Calculated properties

When the (0001) Mg2Sc2Ag3 surface (R-3m) (14.2 Å thick film) is calculated with DFT-PBEsol, the surface energy is 0.83 J/m².